[r2SCAN meta-GGA] HfPt6Al in P4/mmm: E_form = -0.95 eV per atom
[r2SCAN+rVV10] K2SrCeSe4 in No. 10: E_form = -1.89 eV per atom
[r2SCAN meta-GGA] Mg2Co5SnB2 in No. 127: E_form = -0.11 eV per atom
[r2SCAN meta-GGA] RbC2AsO6 in No. 15: E_form = -1.45 eV per atom
[r2SCAN meta-GGA] V6Mn5Ga in No. 71: E_form = -0.20 eV per atom
[r2SCAN meta-GGA] Tl2Cu2TeO6 in C2/m: E_form = -0.87 eV per atom
[r2SCAN+rVV10] CsLiMnSe2 in No. 119: E_form = -1.34 eV per atom
[r2SCAN+rVV10] CsKP in No. 164: E_form = -0.38 eV per atom
[r2SCAN meta-GGA] Ba4GdPd3O12 in No. 12: E_form = -2.01 eV per atom
[r2SCAN meta-GGA] NbFe2Ni8 in No. 12: E_form = -0.10 eV per atom
[r2SCAN meta-GGA] Y4Cu2ZnGa in No. 166: E_form = -0.37 eV per atom
[r2SCAN+rVV10] CrNbS5 in P21/m: E_form = -0.93 eV per atom